Computed values

r2SCAN+D3(BJ) run on monoclinic NbOClBr2 in C2, -0.8% uniaxial deformation along [100] finished: energy relative to the unstrained cell = 0.119 meV/atom, uniaxial stress, positive in tension = -0.192 GPa